DFT results

Formula  Space group  System  Functional  Average DOS within approximately ±0.2 eV of the Fermi level [states/eV per atom]  Spin polarization around the Fermi energy [%]
Y2NiAlO6  P4/mmm  at 4.5 GPa  GGA-PBE  0.096  2.07